First-principles data

a 4-atom Co cluster on Si(111), with one CH3 on each top Si atom (lowest flat-lying form) was studied in r2SCAN+rVV10 (remark: may include a change of the surface itself; an atom lies within the surface; the flat form isn't level), where its minimum Co–Co distance within the cluster equals 2.56 Å, its minimum distance to surface H atoms equals 1.77 Å, its cluster-projected net spin moment, Hirshfeld scheme equals 2.9 Bohr magnetons and its E$_{adh}$ (vs. isolated cluster at its as-adsorbed geometry, positive if bound) equals 7.39 eV. a 5-atom Co cluster on TiN(111) capped by 1 ML F occupying the N sites of the following layer (most stable horizontal arrangement) was studied in r2SCAN+rVV10 (remark: an idealized termination), where its minimum Co–Co distance within the cluster equals 2.24 Å, its minimum distance to surface F atoms equals 2.15 Å, its Σq_Bader over the cluster atoms equals 0.75 e, its cluster-projected net spin moment, Hirshfeld scheme equals 11.6 Bohr magnetons and its E$_{adh}$ (vs. isolated cluster at its as-adsorbed geometry, positive if bound) equals 1.14 eV.